chalcopyrite CuGaSe₂ [I-42d], substitutional Ni on the Ga site (Ni_{Ga}), 1 of 10 replaced by r²SCAN -> M_tot per cell 2.918 μB, maximum spin magnetic moment on a single atom 1.301 μB